DFT results

At the GGA-PBEsol level, L12 MnNi<sub>3</sub> (+2% uniaxial strain along [001], other dimensions held) shows a magnetic moment of 1.16 μB/atom. As measured, unstrained MnNi3 (Cu3Au type, Pm-3m) has a saturation moment per atom of 1.1 μB (0 K, ordered state). According to PET-OMat-S (machine-learned potential), Ir<sub>2</sub>RhCu in Pmm2 has a bulk modulus of 258 GPa. According to GW (G0W0 from HSE06), Tl<sub>3</sub>TeBr in C2/m has a calculated smallest direct gap of 1.456 eV. According to GGA-PBEsol, ordered Cd<sub>0.25</sub>Mg<sub>0.75</sub>Se<sub>0.25</sub>Te<sub>0.75</sub> in Amm2 has a bulk modulus of 40 GPa.